Relaxed structures from a DFT study of these cases:
- N on Si's site with added H near the interface of pseudomorphic Si0.75Ge0.25 on Si(001)
- N on Si's site near the interface of pseudomorphic Si0.75Ge0.25 on Si(001)

They can include metastable forms and reference structures, such as a clean host or a free molecule. Learned potentials proposed many of the starting structures, and made any amorphous part.

A periodic cell (Ge30HNSi209, charge -2), relaxed in r2SCAN:
241
Lattice="12.174 0 0 0 12.174 0 0 0 32.9198" pbc="T T T"
Si 7.903 0.618 0.685
Si 11.552 1.872 0.694
Si 3.028 3.051 0.711
Si 6.671 4.307 0.686
Ge 10.337 5.495 0.712
Si 1.822 6.703 0.718
Si 5.461 7.945 0.712
Ge 9.112 9.153 0.718
Ge 0.619 10.326 0.698
Si 4.258 11.585 0.721
Ge 12.172 0.046 2.095
Si 3.643 1.239 2.087
Ge 7.3 2.467 2.08
Si 10.963 3.657 2.105
Si 2.396 4.868 2.069
Si 6.097 6.127 2.058
Si 9.742 7.327 2.124
Si 1.223 8.502 2.122
Si 4.847 9.76 2.097
Si 8.457 11.002 2.09
Ge 4.239 5.525 3.443
Si 7.9 6.737 3.442
Si 1.843 0.647 3.478
Si 5.457 1.833 3.46
Si 9.153 3.069 3.471
Si 0.591 4.3 3.47
Si 11.569 7.915 3.486
Si 3.031 9.174 3.485
Si 6.659 10.384 3.473
Ge 10.284 11.601 3.502
Si 6.078 0.048 4.843
Si 3.6 7.347 4.849
Si 7.286 8.544 4.798
Si 10.948 9.736 4.826
Si 2.456 11.024 4.842
Si 9.71 1.293 4.889
Ge 1.184 2.466 4.896
Ge 4.857 3.657 4.886
Ge 8.517 4.908 4.862
Si 12.165 6.097 4.872
Si 7.879 0.71 6.217
Si 1.813 6.709 6.237
Ge 5.468 7.917 6.213
Ge 9.122 9.104 6.22
Ge 0.588 10.414 6.21
Si 4.254 11.692 6.22
Si 11.495 1.874 6.305
Si 3.018 3.086 6.297
Si 6.692 4.293 6.277
Si 10.363 5.493 6.27
Si 7.291 2.492 7.649
Si 2.424 4.904 7.646
Si 6.065 6.088 7.645
Si 9.7 7.264 7.648
Si 1.167 8.541 7.554
Ge 4.865 9.839 7.578
Ge 8.548 11.046 7.577
Si 12.153 0.063 7.65
Si 3.668 1.303 7.674
Si 10.903 3.695 7.694
Ge 2.956 9.219 8.939
Si 6.708 10.465 8.931
Si 1.819 0.671 8.989
Si 0.599 4.29 9.008
Si 4.255 5.487 9.022
Si 7.877 6.681 9.013
Ge 11.549 7.935 9.011
Si 10.359 11.606 9.035
Si 5.492 1.979 9.067
Si 9.052 3.104 9.086
Ge 3.591 7.358 10.326
Ge 7.314 8.63 10.273
Ge 6.106 0.083 10.372
Si 9.715 1.244 10.384
Si 1.243 2.479 10.365
Si 0.036 6.092 10.395
Si 10.925 9.77 10.421
Si 2.349 11.021 10.363
Si 4.913 3.784 10.537
Si 8.378 4.917 10.51
Si 5.425 8.125 11.578
Ge 10.334 5.504 11.734
Ge 4.191 11.643 11.737
Si 7.946 0.624 11.793
Ge 11.594 1.799 11.752
Si 3.04 3.077 11.761
Si 1.837 6.684 11.788
Si 9.097 9.141 11.772
Si 0.593 10.336 11.762
Si 6.652 4.402 12.144
H 5.87 6.97 12.362
Si 2.632 4.916 13.145
Si 9.513 7.246 13.122
Si 1.174 8.494 13.115
Ge 4.818 9.779 13.141
Si 3.616 1.27 13.151
Si 7.361 2.421 13.178
Ge 11.027 3.671 13.186
Si 8.509 10.949 13.15
Si 0.009 12.123 13.158
N 6.291 5.448 13.618
Si 4.647 5.382 14.428
Si 7.652 6.383 14.414
Si 1.843 0.539 14.505
Ge 5.509 1.757 14.547
Si 0.776 4.268 14.502
Ge 11.443 7.872 14.478
Si 3.003 9.05 14.516
Si 6.706 10.285 14.521
Si 10.353 11.508 14.505
Si 9.166 3.02 14.557
Si 3.777 7.205 15.782
Si 7.247 8.355 15.773
Ge 9.745 1.158 15.915
Ge 1.254 2.389 15.899
Si 4.913 3.604 15.938
Si 8.533 4.808 15.919
Ge 0.038 6.039 15.899
Si 10.929 9.711 15.898
Si 2.437 10.886 15.879
Si 6.094 12.066 15.924
Si 1.938 6.649 17.21
Si 5.485 7.877 17.249
Si 9.086 9.019 17.18
Si 0.607 10.301 17.244
Si 7.89 0.535 17.291
Si 11.583 1.785 17.3
Si 3.093 3.008 17.289
Si 6.728 4.198 17.297
Si 10.354 5.423 17.274
Si 4.251 11.5 17.262
Si 3.671 1.164 18.63
Si 10.959 3.606 18.642
Si 2.46 4.836 18.624
Si 6.101 6.047 18.619
Si 9.747 7.259 18.608
Si 1.265 8.468 18.583
Si 4.871 9.687 18.627
Si 8.506 10.853 18.593
Si 0.015 12.117 18.628
Si 7.314 2.37 18.653
Si 11.594 7.87 19.949
Si 1.837 0.568 19.99
Si 5.485 1.776 20.007
Si 9.139 2.991 20.004
Si 0.623 4.233 19.981
Si 4.279 5.445 19.992
Si 7.925 6.658 19.983
Si 3.05 9.092 19.989
Si 6.697 10.296 19.989
Si 10.343 11.495 19.958
Si 9.745 1.151 21.341
Si 1.225 2.401 21.343
Si 8.526 4.83 21.35
Si 0.007 6.056 21.34
Si 10.975 9.688 21.331
Si 4.876 3.615 21.354
Si 3.659 7.268 21.352
Si 7.312 8.478 21.353
Si 2.445 10.918 21.352
Si 6.098 12.124 21.357
Si 7.922 0.57 22.715
Si 11.569 1.788 22.701
Si 3.045 3.016 22.712
Si 6.701 4.23 22.715
Si 10.354 5.45 22.705
Si 1.829 6.669 22.709
Si 5.484 7.882 22.715
Si 9.144 9.097 22.703
Si 0.613 10.318 22.706
Si 4.268 11.531 22.716
Si 3.656 1.19 24.073
Si 7.311 2.402 24.073
Si 10.958 3.62 24.064
Si 2.434 4.843 24.073
Si 6.089 6.057 24.077
Si 9.744 7.275 24.072
Si 1.22 8.495 24.073
Si 4.875 9.709 24.078
Si 8.532 10.921 24.075
Si 0.005 12.145 24.072
Si 1.828 0.591 25.435
Si 5.48 1.806 25.435
Si 9.133 3.024 25.435
Si 0.606 4.241 25.433
Si 4.259 5.458 25.436
Si 7.916 6.676 25.437
Si 11.566 7.895 25.436
Si 3.044 9.113 25.437
Si 6.7 10.326 25.438
Si 10.352 11.548 25.438
Si 9.741 1.202 26.802
Si 1.217 2.42 26.798
Si 4.869 3.634 26.797
Si 8.52 4.849 26.799
Si 12.171 6.069 26.798
Si 3.65 7.288 26.797
Si 7.307 8.503 26.8
Si 10.959 9.723 26.8
Si 2.436 10.942 26.798
Si 6.087 12.155 26.799
Si 7.909 0.602 28.161
Si 11.565 1.823 28.165
Si 3.042 3.038 28.161
Si 6.69 4.251 28.162
Si 10.343 5.468 28.162
Si 1.823 6.69 28.16
Si 5.476 7.903 28.158
Si 9.129 9.126 28.163
Si 0.609 10.343 28.161
Si 4.257 11.559 28.164
Si 3.648 1.216 29.528
Si 7.295 2.427 29.527
Si 10.953 3.65 29.533
Si 2.433 4.868 29.523
Si 6.076 6.079 29.523
Si 9.731 7.297 29.521
Si 1.217 8.521 29.524
Si 4.868 9.731 29.52
Si 8.517 10.955 29.527
Si 0.001 12.172 29.524
Si 1.822 0.615 30.893
Si 5.467 1.833 30.897
Si 9.118 3.046 30.888
Si 0.611 4.271 30.89
Si 4.25 5.486 30.896
Si 7.897 6.704 30.881
Si 11.558 7.915 30.876
Si 3.046 9.131 30.889
Si 6.685 10.355 30.886
Si 10.346 11.579 30.884
Si 8.489 4.875 32.235
Si 0.016 6.108 32.245
Si 7.268 8.524 32.243
Si 10.946 9.743 32.222
Si 2.465 10.968 32.243
Si 6.076 0.005 32.257
Si 9.734 1.227 32.257
Si 1.212 2.445 32.254
Si 4.849 3.661 32.261
Si 3.643 7.312 32.269

A periodic cell (Ge30HNSi209, charge -2), relaxed in r2SCAN:
241
Lattice="12.174 0 0 0 12.174 0 0 0 32.9198" pbc="T T T"
Si 7.921 0.574 0.694
Si 11.566 1.833 0.698
Si 3.04 3.009 0.714
Si 6.682 4.262 0.694
Ge 10.344 5.45 0.722
Si 1.829 6.66 0.707
Si 5.472 7.901 0.705
Ge 9.125 9.111 0.715
Ge 0.632 10.287 0.692
Si 4.274 11.541 0.715
Ge 0.019 0.001 2.094
Si 3.666 1.188 2.083
Ge 7.313 2.417 2.091
Si 10.968 3.605 2.118
Si 2.407 4.827 2.064
Si 6.107 6.083 2.058
Si 9.752 7.286 2.128
Si 1.229 8.451 2.109
Si 4.86 9.71 2.088
Si 8.482 10.949 2.096
Ge 4.252 5.465 3.442
Si 7.914 6.679 3.443
Si 1.876 0.576 3.471
Si 5.474 1.764 3.47
Si 9.165 2.99 3.494
Si 0.607 4.25 3.467
Si 11.585 7.866 3.486
Si 3.042 9.096 3.463
Si 6.677 10.316 3.463
Ge 10.321 11.529 3.51
Si 3.617 7.284 4.847
Si 7.301 8.482 4.799
Si 2.47 10.926 4.822
Si 6.091 12.132 4.844
Si 9.723 1.193 4.909
Ge 1.226 2.404 4.866
Ge 4.873 3.594 4.884
Ge 8.535 4.846 4.861
Si 0.008 6.05 4.87
Si 10.99 9.672 4.854
Si 7.887 0.572 6.241
Si 1.833 6.647 6.238
Ge 5.487 7.84 6.215
Ge 9.141 9.041 6.215
Si 4.263 11.554 6.197
Si 11.556 1.781 6.261
Si 3.038 3.016 6.297
Si 6.712 4.215 6.272
Si 10.384 5.434 6.264
Ge 0.65 10.319 6.253
Si 3.653 1.161 7.598
Si 7.311 2.386 7.61
Si 10.983 3.604 7.619
Si 2.443 4.851 7.645
Si 6.087 6.014 7.641
Si 9.718 7.216 7.639
Si 1.25 8.449 7.629
Ge 4.889 9.734 7.618
Ge 8.522 10.902 7.663
Si 0.011 12.164 7.651
Si 5.473 1.774 8.939
Si 1.844 0.596 8.999
Si 9.156 2.975 8.957
Si 0.615 4.237 9.004
Si 4.283 5.393 9.017
Si 7.908 6.592 9.004
Ge 11.563 7.884 9.007
Si 10.383 11.537 9.025
Ge 3.063 9.076 9.071
Si 6.69 10.249 9.071
Si 4.906 3.553 10.336
Si 8.49 4.745 10.314
Si 9.744 1.18 10.357
Si 1.273 2.436 10.367
Si 0.009 6.046 10.391
Si 10.952 9.729 10.411
Si 2.385 10.95 10.388
Ge 6.128 12.152 10.373
Ge 3.735 7.185 10.528
Ge 7.273 8.376 10.498
Ge 11.596 1.794 11.736
Si 3.086 3.058 11.742
Si 6.701 4.177 11.662
Ge 10.28 5.48 11.716
Si 7.966 0.584 11.774
Si 1.789 6.664 11.794
Si 9.133 9.137 11.778
Si 0.595 10.331 11.772
Ge 4.225 11.57 11.763
Si 5.513 7.769 12.09
H 6.228 5.645 12.868
Si 7.354 2.437 13.048
Si 3.627 1.25 13.145
Si 2.591 4.922 13.13
Si 9.539 7.281 13.12
Si 1.17 8.503 13.127
Si 8.518 10.943 13.146
Ge 11.008 3.678 13.165
Ge 4.837 9.732 13.239
Si 0.005 12.136 13.155
N 5.941 6.51 13.519
Si 1.824 0.602 14.502
Ge 5.51 1.887 14.484
Si 9.094 3.103 14.486
Si 0.734 4.306 14.496
Si 4.441 5.716 14.464
Si 7.614 6.783 14.471
Ge 11.436 7.925 14.492
Si 10.334 11.574 14.504
Si 2.941 9.146 14.566
Si 6.702 10.421 14.565
Si 4.927 3.799 15.818
Si 8.408 4.941 15.803
Si 6.07 0.05 15.921
Ge 9.703 1.26 15.882
Ge 1.234 2.453 15.894
Ge 0 6.087 15.899
Si 3.643 7.372 15.919
Si 7.253 8.591 15.918
Si 10.913 9.785 15.905
Si 2.399 10.988 15.907
Si 3.103 3.136 17.215
Si 10.261 5.503 17.209
Si 7.877 0.633 17.294
Si 11.547 1.864 17.281
Si 6.692 4.301 17.27
Si 1.838 6.726 17.285
Si 5.452 7.979 17.296
Si 9.106 9.153 17.265
Si 0.575 10.382 17.263
Si 4.238 11.598 17.258
Si 12.152 0.032 18.629
Si 3.662 1.281 18.591
Si 7.291 2.469 18.635
Si 10.906 3.694 18.604
Si 2.434 4.897 18.629
Si 6.073 6.128 18.627
Si 9.72 7.322 18.611
Si 1.211 8.56 18.623
Si 8.497 10.976 18.637
Si 4.846 9.794 18.652
Si 1.825 0.658 19.959
Si 5.468 1.855 19.992
Si 9.115 3.067 19.997
Si 0.581 4.292 19.962
Si 4.253 5.509 19.995
Si 7.901 6.724 19.99
Si 11.553 7.929 19.973
Si 3.025 9.168 20.001
Si 6.681 10.377 20.008
Si 10.332 11.585 19.992
Si 1.195 2.466 21.333
Si 12.163 6.109 21.343
Si 10.945 9.754 21.344
Si 2.424 11.004 21.343
Si 6.075 0.031 21.36
Si 9.724 1.237 21.353
Si 4.857 3.678 21.355
Si 8.508 4.894 21.353
Si 3.639 7.334 21.356
Si 7.292 8.543 21.359
Si 7.904 0.628 22.72
Si 11.555 1.843 22.708
Si 3.024 3.066 22.704
Si 6.686 4.278 22.717
Si 10.34 5.496 22.71
Si 1.814 6.714 22.711
Si 5.468 7.93 22.719
Si 9.124 9.146 22.715
Si 0.599 10.373 22.703
Si 4.249 11.589 22.716
Si 12.162 0.016 24.073
Si 3.636 1.239 24.073
Si 7.295 2.45 24.08
Si 10.947 3.666 24.073
Si 2.422 4.885 24.073
Si 6.077 6.101 24.079
Si 9.732 7.317 24.076
Si 1.208 8.542 24.069
Si 4.859 9.757 24.075
Si 8.514 10.97 24.078
Si 1.817 0.619 25.437
Si 5.468 1.835 25.437
Si 9.125 3.051 25.44
Si 0.601 4.27 25.438
Si 4.252 5.484 25.437
Si 7.908 6.702 25.44
Si 11.56 7.924 25.436
Si 3.036 9.14 25.436
Si 6.689 10.355 25.439
Si 10.341 11.575 25.44
Si 6.077 0.005 26.799
Si 9.733 1.223 26.804
Si 1.21 2.442 26.801
Si 4.862 3.656 26.8
Si 8.514 4.871 26.802
Si 12.167 6.093 26.8
Si 3.644 7.309 26.797
Si 7.3 8.525 26.8
Si 10.951 9.745 26.801
Si 2.428 10.964 26.799
Si 7.905 0.607 28.162
Si 11.562 1.827 28.166
Si 3.041 3.042 28.164
Si 6.689 4.255 28.164
Si 10.343 5.473 28.162
Si 1.824 6.695 28.161
Si 5.475 7.907 28.158
Si 9.127 9.13 28.164
Si 0.606 10.347 28.162
Si 4.255 11.564 28.164
Si 3.649 1.215 29.53
Si 7.295 2.426 29.53
Si 10.952 3.648 29.533
Si 2.432 4.867 29.525
Si 6.075 6.078 29.524
Si 9.73 7.296 29.522
Si 1.217 8.519 29.525
Si 4.868 9.73 29.518
Si 8.517 10.955 29.527
Si 0.001 12.171 29.526
Si 1.828 0.597 30.893
Si 5.475 1.814 30.901
Si 9.124 3.028 30.892
Si 0.613 4.251 30.89
Si 4.256 5.466 30.896
Si 7.902 6.683 30.882
Si 11.562 7.894 30.877
Si 3.052 9.113 30.886
Si 6.691 10.337 30.886
Si 10.35 11.562 30.885
Si 8.494 4.851 32.24
Si 0.015 6.078 32.246
Si 7.276 8.499 32.241
Si 10.954 9.72 32.219
Si 2.473 10.945 32.24
Si 9.743 1.204 32.261
Si 1.219 2.422 32.256
Si 4.856 3.637 32.265
Si 3.648 7.288 32.265
Si 6.09 12.154 32.26

A periodic cell (Ge30HNSi209, charge +1, net moment 1 μB), relaxed in HSE06:
241
Lattice="12.174 0 0 0 12.174 0 0 0 32.9198" pbc="T T T"
Si 7.923 0.585 0.692
Si 11.569 1.844 0.696
Si 3.041 3.018 0.713
Si 6.683 4.274 0.691
Ge 10.346 5.46 0.721
Si 1.832 6.671 0.706
Si 5.473 7.913 0.703
Ge 9.126 9.122 0.714
Ge 0.636 10.296 0.69
Si 4.277 11.552 0.713
Ge 0.022 0.012 2.09
Si 3.669 1.198 2.08
Ge 7.314 2.428 2.088
Si 10.971 3.615 2.116
Si 2.407 4.837 2.061
Si 6.111 6.096 2.054
Si 9.757 7.297 2.126
Si 1.234 8.462 2.108
Si 4.862 9.723 2.085
Si 8.482 10.962 2.095
Ge 4.253 5.477 3.438
Si 7.917 6.691 3.439
Si 1.88 0.587 3.469
Si 5.476 1.773 3.469
Si 9.168 2.999 3.492
Si 0.607 4.261 3.466
Si 11.59 7.877 3.484
Si 3.046 9.111 3.462
Si 6.677 10.33 3.46
Ge 10.324 11.541 3.508
Si 3.616 7.297 4.843
Si 7.303 8.495 4.792
Si 2.475 10.942 4.822
Si 6.095 12.146 4.844
Si 9.725 1.206 4.911
Ge 1.227 2.415 4.865
Ge 4.872 3.605 4.881
Ge 8.54 4.858 4.858
Si 0.011 6.063 4.867
Si 10.997 9.685 4.852
Si 7.889 0.584 6.242
Si 1.834 6.661 6.235
Ge 5.488 7.855 6.208
Ge 9.143 9.055 6.209
Si 4.267 11.571 6.198
Si 11.557 1.79 6.262
Si 3.038 3.03 6.297
Si 6.714 4.225 6.266
Si 10.389 5.444 6.261
Ge 0.655 10.332 6.255
Si 3.649 1.177 7.6
Si 7.314 2.402 7.609
Si 10.993 3.618 7.617
Si 2.437 4.864 7.641
Si 6.088 6.024 7.63
Si 9.727 7.231 7.632
Si 1.253 8.459 7.629
Ge 4.892 9.748 7.616
Si 0.013 0.004 7.654
Ge 8.529 10.915 7.662
Si 5.482 1.775 8.937
Si 9.165 2.971 8.949
Si 1.846 0.606 9.004
Si 0.619 4.249 9.011
Si 4.279 5.42 9.004
Si 7.905 6.619 8.986
Ge 11.563 7.899 9.011
Si 10.386 11.55 9.03
Ge 3.066 9.091 9.073
Si 6.693 10.265 9.068
Si 4.848 3.562 10.317
Si 8.552 4.793 10.284
Si 9.751 1.192 10.367
Si 1.272 2.444 10.369
Si 0.018 6.061 10.394
Si 10.959 9.746 10.418
Si 2.381 10.959 10.393
Ge 6.124 12.16 10.384
Ge 3.728 7.193 10.53
Ge 7.289 8.393 10.496
Si 6.781 3.981 11.517
Ge 11.603 1.797 11.748
Ge 10.304 5.497 11.742
Si 7.969 0.593 11.774
Si 3.071 3.051 11.766
Si 1.789 6.672 11.807
Si 9.139 9.158 11.785
Si 0.598 10.339 11.783
Ge 4.225 11.562 11.769
Si 5.523 7.765 12.081
H 6.239 5.629 12.906
Si 7.365 2.417 13.123
Si 2.578 4.923 13.139
Si 9.554 7.306 13.129
Si 1.173 8.512 13.14
Si 3.624 1.238 13.158
Ge 11.02 3.681 13.178
Si 8.523 10.959 13.165
Si 0.008 12.139 13.171
Ge 4.844 9.725 13.257
N 5.963 6.451 13.492
Si 1.822 0.602 14.522
Ge 5.488 1.88 14.516
Si 9.118 3.116 14.521
Si 0.736 4.307 14.522
Si 4.432 5.7 14.482
Si 7.635 6.779 14.481
Ge 11.448 7.934 14.514
Si 10.34 11.581 14.521
Si 2.943 9.148 14.582
Si 6.708 10.424 14.578
Si 8.413 4.942 15.832
Si 6.073 0.044 15.944
Ge 9.71 1.259 15.909
Ge 1.238 2.453 15.916
Si 4.928 3.795 15.853
Ge 0.006 6.093 15.92
Si 3.651 7.378 15.932
Si 7.252 8.592 15.93
Si 10.918 9.793 15.924
Si 2.402 10.99 15.924
Si 3.101 3.137 17.243
Si 10.268 5.511 17.233
Si 7.877 0.634 17.314
Si 11.552 1.866 17.306
Si 6.695 4.305 17.295
Si 1.847 6.727 17.303
Si 5.456 7.981 17.313
Si 9.111 9.151 17.278
Si 0.58 10.386 17.281
Si 4.238 11.599 17.277
Si 3.666 1.283 18.613
Si 10.906 3.698 18.624
Si 6.075 6.133 18.648
Si 9.724 7.327 18.633
Si 1.217 8.564 18.639
Si 8.498 10.975 18.65
Si 12.157 0.034 18.65
Si 7.292 2.471 18.657
Si 2.438 4.902 18.651
Si 4.848 9.797 18.669
Si 1.827 0.661 19.978
Si 5.469 1.859 20.012
Si 9.115 3.071 20.015
Si 0.581 4.299 19.979
Si 4.257 5.514 20.015
Si 7.904 6.728 20.008
Si 11.56 7.934 19.989
Si 3.027 9.172 20.017
Si 6.683 10.379 20.023
Si 10.332 11.587 20.005
Si 1.196 2.471 21.347
Si 6.079 0.034 21.375
Si 9.725 1.239 21.367
Si 4.86 3.683 21.372
Si 8.509 4.899 21.369
Si 12.167 6.115 21.358
Si 3.643 7.339 21.371
Si 7.295 8.548 21.374
Si 10.948 9.759 21.358
Si 2.427 11.008 21.359
Si 7.906 0.632 22.733
Si 11.556 1.847 22.72
Si 3.025 3.072 22.717
Si 6.688 4.283 22.732
Si 10.343 5.501 22.723
Si 1.817 6.72 22.724
Si 5.471 7.936 22.732
Si 9.127 9.151 22.728
Si 0.601 10.378 22.716
Si 4.252 11.593 22.729
Si 12.164 0.022 24.084
Si 3.638 1.245 24.083
Si 7.298 2.455 24.092
Si 10.95 3.671 24.083
Si 2.425 4.892 24.085
Si 6.08 6.107 24.091
Si 9.735 7.323 24.087
Si 1.211 8.549 24.08
Si 4.862 9.763 24.087
Si 8.517 10.976 24.09
Si 1.818 0.625 25.446
Si 5.469 1.842 25.445
Si 9.127 3.057 25.448
Si 0.602 4.276 25.446
Si 4.254 5.491 25.447
Si 7.911 6.708 25.448
Si 11.563 7.93 25.445
Si 3.038 9.147 25.445
Si 6.691 10.362 25.448
Si 10.343 11.582 25.45
Si 6.079 0.013 26.806
Si 9.735 1.231 26.813
Si 1.212 2.449 26.809
Si 4.864 3.663 26.807
Si 8.517 4.879 26.81
Si 12.169 6.101 26.808
Si 3.646 7.317 26.803
Si 7.303 8.533 26.807
Si 10.954 9.752 26.808
Si 2.43 10.972 26.806
Si 7.906 0.615 28.168
Si 11.565 1.835 28.172
Si 3.043 3.05 28.169
Si 6.691 4.263 28.169
Si 10.344 5.481 28.168
Si 1.825 6.703 28.166
Si 5.477 7.915 28.161
Si 9.129 9.138 28.169
Si 0.609 10.355 28.167
Si 4.256 11.572 28.169
Si 0.004 0.005 29.528
Si 3.652 1.224 29.534
Si 7.297 2.435 29.534
Si 10.955 3.657 29.538
Si 2.435 4.876 29.527
Si 6.077 6.087 29.526
Si 9.732 7.304 29.525
Si 1.22 8.527 29.528
Si 4.872 9.738 29.52
Si 8.52 10.964 29.53
Si 1.829 0.606 30.894
Si 5.476 1.823 30.903
Si 9.126 3.036 30.893
Si 0.617 4.261 30.891
Si 4.257 5.476 30.898
Si 7.903 6.692 30.882
Si 11.564 7.904 30.877
Si 3.056 9.121 30.886
Si 6.693 10.346 30.886
Si 10.353 11.571 30.885
Si 8.495 4.861 32.239
Si 0.019 6.09 32.246
Si 7.276 8.509 32.24
Si 10.956 9.73 32.218
Si 2.478 10.955 32.238
Si 9.746 1.213 32.261
Si 1.222 2.432 32.256
Si 4.857 3.648 32.265
Si 3.651 7.298 32.265
Si 6.093 12.164 32.259
